AgBi2 (space group I4/mmm) by WC => theoretical band gap 0.00 eV; vs measured: AgBi2 (phase not stated): band gap 0 eV (a metal, no gap)